| Compound | Space group | System | Method | Remark | Result |
|---|---|---|---|---|---|
| C14H8Hg2I4S6 | P-1, no. 2 | (001) biaxial strain, ε_∥ = +2.25%, ε_⊥ = 0 | HSE06+D3 | - | calculated band gap 2.76 eV |
| Ca2IrBiO6 | R-3 | - | hybrid DFT (HSE06) | doubtful: the run may have ended in a false, metastable or unconverged electronic or spin state | bulk modulus 133 GPa |
| Sr2TeSe2 | I4/mmm, no. 139 | under an applied pressure of 2 GPa | DFT (PBEsol) | - | hole mass (harmonic mean over directions) 0.470 m_e |
| Hf4RhCu | Cmmm, no. 65 | - | PET-MAD-S 1.6 (machine-learned potential) | - | bulk modulus 125 GPa |